Computed values

We ran r2SCAN on Cu<sub>4</sub>Ga<sub>4</sub>Pd in I4/mmm and found that its interband ε2 (0.5 eV) is 55, its interband ε2 (0.75 eV) is 26, its interband ε2 (1 eV) is 36, its interband ε2 (1.25 eV) is 34, its interband ε2 (1.5 eV) is 24 and its interband ε2 (2 eV) is 16. We ran r2SCAN on Cu3Au-type Ir<sub>3</sub>Ti and found that its interband ε2 (0.5 eV) is 39, its interband ε2 (0.75 eV) is 28, its interband ε2 (1 eV) is 27, its interband ε2 (1.25 eV) is 42, its interband ε2 (1.5 eV) is 22 and its interband ε2 (2 eV) is 37.